First-principles data

With ωB97M-V/SMD//B3LYP-D4, we obtain for the first transition state in the aqueous cleavage of the Si-O bond of Si(OSiH3)F2-OSiH3 (a cluster model of SiO2) by water (3 further explicit waters, in pure water, associative path; at this point: Si-O forms) a Si–O(leaving group) Wiberg bond index of 0.73, an IAO charge on the central Si atom of 2.01 e, an intrinsic atomic orbital (IAO) charge of the departing oxygen of -1.01 e and a Si-O Wiberg bond order (forming bond) of 0.20.